Simulation summary

Task: estimate the the study of a defect (r²SCAN, against HSE06's band edges, with one trapped carrier's self-interaction removed) result for a lithium substitutional on zinc (Li$_\text{Zn}$) in Zn$_{3}$S$_{2}$Cl$_{2}$ [Cm].
Answer: defect formation energy (DFE) with E$_{F}$ at the center of the band gap, under defect-favoring growth conditions -0.15 eV

Q: What does the study of a defect (r²SCAN+rVV10, against HSE06's band edges) give for a sulfur substitutional on chlorine (S$_\text{Cl}$) in Na$_{2}$CdCl$_{4}$ [Pbam]?
A: The defect formation energy (DFE) with E$_{F}$ at the center of the band gap, under defect-favoring growth conditions is 1.27 eV.

Task: estimate the the study of a defect (r²SCAN+rVV10, against HSE06's band edges) result for a lithium substitutional on beryllium (Li$_\text{Be}$) in Be$_{3}$Te$_{2}$I$_{2}$ [I$\bar{4}$2d].
Answer: defect formation energy (DFE) with E$_{F}$ at the center of the band gap, under defect-favoring growth conditions 0.53 eV

Q: What does the study of a defect (r²SCAN+rVV10, against HSE06's band edges) give for a hydrogen interstitial (H$_\text{i}$) in AgSe$_{3}$I [Pmna]?
A: The defect formation energy (DFE) with E$_{F}$ at the center of the band gap, under defect-favoring growth conditions is 1.55 eV.

Q: What does the study of a defect (r²SCAN, against HSE06's band edges, with one trapped carrier's self-interaction removed) give for a lanthanum substitutional on strontium (La$_\text{Sr}$) in CsSrH$_{3}$ [Pm$\bar{3}$m]?
A: The defect formation energy (DFE) with E$_{F}$ at the center of the band gap, under defect-favoring growth conditions is -0.14 eV.

Q: What does the study of a defect (r²SCAN, against HSE06's band edges, with one trapped carrier's self-interaction removed) give for Li on Zn's site in ZnPdCl4 [C2/c]?
A: The defect formation energy (DFE) with E$_{F}$ at the center of the band gap, under defect-favoring growth conditions is 0.75 eV.

Task: estimate the the study of a defect (r²SCAN, against HSE06's band edges) result for a hydrogen interstitial (H$_\text{i}$) in Rb$_{2}$SnO$_{3}$ [Cmcm].
Answer: defect formation energy (DFE) with E$_{F}$ at the center of the band gap, under defect-favoring growth conditions -0.29 eV

Task: estimate the the study of a defect (r²SCAN, against HSE06's band edges) result for Sb on Te's site in antifluorite Li2Te [Fm-3m].
Answer: defect formation energy (DFE) with E$_{F}$ at the center of the band gap, under defect-favoring growth conditions 0.64 eV

Q: What does the study of a defect (r²SCAN, against HSE06's band edges) give for a hydrogen interstitial (H$_\text{i}$) in CaB$_{2}$C$_{2}$ [I4/mcm]?
A: The defect formation energy (DFE) with E$_{F}$ at the center of the band gap, under defect-favoring growth conditions is 1.04 eV.

Q: What does the study of a defect (r²SCAN+rVV10, against HSE06's band edges) give for a hydrogen interstitial (H$_\text{i}$) in Ba$_{2}$P$_{2}$S$_{6}$ [P2$_{1}$/c]?
A: The defect formation energy (DFE) with E$_{F}$ at the center of the band gap, under defect-favoring growth conditions is 1.87 eV.

Task: estimate the the study of a defect (r²SCAN, against HSE06's band edges) result for a tellurium vacancy (V$_\text{Te}$) in La$_{2}$O$_{2}$Te [I4/mmm].
Answer: defect formation energy (DFE) with E$_{F}$ at the center of the band gap, under defect-favoring growth conditions -0.96 eV

Q: What does the study of a defect (r²SCAN+rVV10, against HSE06's band edges, with one trapped carrier's self-interaction removed) give for a phosphorus substitutional on sulfur (P$_\text{S}$) in Tm$_{2}$TeS$_{2}$ [Immm]?
A: The defect formation energy (DFE) with E$_{F}$ at the center of the band gap, under defect-favoring growth conditions is 1.19 eV.

Task: estimate the the study of a defect (r²SCAN, against HSE06's band edges, with one trapped carrier's self-interaction removed) result for Li on Mg's site in Mg15Os6As2H36 [Imm2].
Answer: defect formation energy (DFE) with E$_{F}$ at the center of the band gap, under defect-favoring growth conditions 0.78 eV

Task: estimate the the study of a defect (r²SCAN+rVV10, against HSE06's band edges) result for a hydrogen interstitial (H$_\text{i}$) in SrSn$_{3}$S$_{4}$ [Cm].
Answer: defect formation energy (DFE) with E$_{F}$ at the center of the band gap, under defect-favoring growth conditions 1.68 eV

Task: estimate the the study of a defect (r²SCAN, against HSE06's band edges) result for a nitrogen substitutional on oxygen (N$_\text{O}$) in ZnPtV$_{2}$O$_{8}$ [Pmma].
Answer: defect formation energy (DFE) with E$_{F}$ at the center of the band gap, under defect-favoring growth conditions 3.16 eV, acceptor-related emission peak energy 0.85 eV and classical capture barrier 0.39 eV

Q: What does the study of a defect (r²SCAN, against HSE06's band edges) give for a hydrogen interstitial (H$_\text{i}$) in DyCuS$_{2}$ [Pnma]?
A: The defect formation energy (DFE) with E$_{F}$ at the center of the band gap, under defect-favoring growth conditions is 1.63 eV.

Task: estimate the the study of a defect (r²SCAN, against HSE06's band edges) result for a hydrogen interstitial (H$_\text{i}$) in LaCuS$_{2}$ [P2$_{1}$/c].
Answer: defect formation energy (DFE) with E$_{F}$ at the center of the band gap, under defect-favoring growth conditions 1.65 eV

Q: What does the study of a defect (r²SCAN, against HSE06's band edges) give for C on N's site in LiMgN [Pnma]?
A: The defect formation energy (DFE) with E$_{F}$ at the center of the band gap, under defect-favoring growth conditions is 2.00 eV.

Q: What does the study of a defect (r²SCAN, against HSE06's band edges) give for a nitrogen substitutional on oxygen (N$_\text{O}$) in InIrV$_{2}$O$_{8}$ [C2/m]?
A: The defect formation energy (DFE) with E$_{F}$ at the center of the band gap, under defect-favoring growth conditions is 2.95 eV, the acceptor-related emission peak energy is 1.05 eV and the classical capture barrier is 0.86 eV.